HISS gives V_O with added N near the a-HfO₂/a-InGa₃Zn₂O₈ interface (0.2 Å from interface 1 on the amorphous HfO₂ side) (remark: one site in one model; includes a wider rearrangement of the stack; a lower structure may be missing; the passivant doesn't stay bonded at the defect; not checked against measurements) a binding energy (positive if bound) relative to a free N atom (Fermi level at the VBM of amorphous InGa3Zn2O8) of 8.34 eV and a binding energy (positive if bound) relative to a free N atom (Fermi level at mid-gap of amorphous InGa3Zn2O8) of 4.53 eV. DFT (r2SCAN) gives V_O with added N near the a-SiO₂/a-InGaZnO₄ interface (2.2 Å from interface 1 on the amorphous InGaZnO₄ side) (remark: one site in one model; includes a wider rearrangement of the stack; not checked against measurements) a binding energy (positive if bound) relative to a free N atom (charge +1 before and after) of 3.35 eV. HISS gives an O vacancy with added N near the interface of orthorhombic Hf0.5Zr0.5O2(100) on amorphous SiO2 (offset 0.7 Å from interface no. 1 toward the interior of the orthorhombic Hf₀.₅Zr₀.₅O₂) (remark: one site in one model; includes a wider rearrangement of the stack; not checked against measurements) a binding energy (positive if bound) relative to a free N atom (charge +2 before and after) of 1.81 eV, a binding energy (positive if bound) relative to a free N atom (charge +1 before and after) of 3.85 eV and a binding energy (positive if bound) relative to a free N atom (Fermi level at mid-gap of orthorhombic Hf0.5Zr0.5O2) of 2.03 eV. hybrid DFT (HSE06) gives V_O with added N near the a-HfO₂/a-In₃GaZn₂O₈ interface (2.9 Å from interface 1 on the amorphous In₃GaZn₂O₈ side) (remark: one site in one model; includes a wider rearrangement of the stack; a lower structure may be missing; not checked against measurements) a binding energy (positive if bound) relative to a free N atom (charge +2 before and after) of 1.58 eV, a binding energy (positive if bound) relative to a free N atom (Fermi level at mid-gap of amorphous In3GaZn2O8) of 1.77 eV and a binding energy (positive if bound) relative to a free N atom (Fermi level at the CBM of amorphous In3GaZn2O8) of 3.78 eV. HISS predicts that V_O with added N near the a-Al₂O₃/a-InGa₃Zn₂O₈ interface (5.2 Å from interface 1 on the amorphous Al₂O₃ side) (remark: one site in one model; a lower structure may be missing; not checked against measurements) has a binding energy (positive if bound) relative to a free N atom (charge +2 before and after) of 2.25 eV, a binding energy (positive if bound) relative to a free N atom (Fermi level at the VBM of amorphous InGa3Zn2O8) of 4.41 eV, a binding energy (positive if bound) relative to a free N atom (Fermi level at mid-gap of amorphous InGa3Zn2O8) of 2.50 eV and a binding energy (positive if bound) relative to a free N atom (Fermi level at the CBM of amorphous InGa3Zn2O8) of 6.17 eV. hybrid DFT (HSE06) predicts that an O vacancy with added N near the interface of amorphous HfO2 on amorphous In2O3 (2.4 Å into the amorphous In2O3 from interface 1) (remark: one site in one model; a lower structure may be missing; includes a wider rearrangement of the stack; not checked against measurements) has a binding energy (positive if bound) relative to a free N atom (charge +2 before and after) of 1.80 eV, a binding energy (positive if bound) relative to a free N atom (Fermi level at the VBM of amorphous In2O3) of 5.62 eV, a binding energy (positive if bound) relative to a free N atom (Fermi level at mid-gap of amorphous In2O3) of 3.59 eV and a binding energy (positive if bound) relative to a free N atom (Fermi level at the CBM of amorphous In2O3) of 1.80 eV. hybrid DFT (HSE06) gives the oxygen vacancy complexed with nitrogen in the vicinity of the interface of amorphous Al₂O₃ with bixbyite-type In₂O₃(001) (0.0 Å from interface 1, on the bixbyite In₂O₃ side) (remark: one site in one model; includes a wider rearrangement of the stack; not checked against measurements) a binding energy (positive if bound) relative to a free N atom (charge +2 before and after) of 2.74 eV, a binding energy (positive if bound) relative to a free N atom (charge +1 before and after) of 3.55 eV, a binding energy (positive if bound) relative to a free N atom (Fermi level at the VBM of bixbyite In2O3) of 4.19 eV and a binding energy (positive if bound) relative to a free N atom (Fermi level at mid-gap of bixbyite In2O3) of 2.89 eV. hybrid DFT (HSE06) gives V_O with added N near the a-Al₂O₃/a-InGaZnO₄ interface (2.0 Å from interface 2 on the amorphous Al₂O₃ side) (remark: one site in one model; its depth differs with its charge; not checked against measurements) a binding energy (positive if bound) relative to a free N atom (charge +1 before and after) of 4.59 eV. HISS predicts that an O vacancy with added N near the interface of amorphous Al2O3 on amorphous InGaZn4O7 (5.2 Å into the amorphous Al2O3 from interface 1) (remark: one site in one model; not checked against measurements) has a binding energy (positive if bound) relative to a free N atom (charge 0 before and after) of 6.57 eV. hybrid DFT (HSE06) gives an O vacancy with added N near the interface of monoclinic HfO2(001) on amorphous SiO2 (at a depth of 0.2 Å in monoclinic HfO₂ from interface 1) (remark: one site in one model; the defect moves or rebonds away from this site; includes a wider rearrangement of the stack; not checked against measurements) a binding energy (positive if bound) relative to a free N atom (charge +2 before and after) of 1.38 eV. DFT (r2SCAN) predicts that an O vacancy with added N near the interface of SiO2 on Si3N4 (0.2 Å from interface 1 on the amorphous Si₃N₄ side) (remark: one site in one model; the carrier is trapped on other atoms nearby; not checked against measurements) has a binding energy (positive if bound) relative to a free N atom (charge -1 before and after) of 7.28 eV and a binding energy (positive if bound) relative to a free N atom (Fermi level at the CBM of amorphous Si3N4) of 7.28 eV. DFT (r2SCAN) gives V_O with added N near the a-HfO₂/a-InGaZn₄O₇ interface (6.7 Å from interface 1 on the amorphous InGaZn₄O₇ side) (remark: one site in one model; a lower structure may be missing; not checked against measurements) a binding energy (positive if bound) relative to a free N atom (Fermi level at the CBM of amorphous InGaZn4O7) of 3.31 eV.